Simulation summary

At the transition-state theory on ωB97M-V//r²SCAN+rVV10 level, the reaction Cl* + BuSH → SBu* + HCl (BuSH = butanethiol) on (0001)-oriented β-Si₃N₄ surface functionalized with chlorine at 6.0 atoms/nm² and NH at 6.0 groups/nm² (1.50 nm² cell, gas at 10 Pa) (remark: not checked against measurements) shows an Arrhenius activation energy of the gaseous product's desorption step, 250 °C of 0.13 eV and a log10 of the rate coefficient for desorption of the gaseous product in s⁻¹ at 250 °C of 13.0.